SrCaGa2N2 (space group P4mm), (110) surface, ending in SrCaGa2N2 over SrCaGa2N2; r2SCAN; Δz of surface Sr (positive away from the slab center) 0.15 Å; Δz of surface Ca (positive away from the slab center) -0.20 Å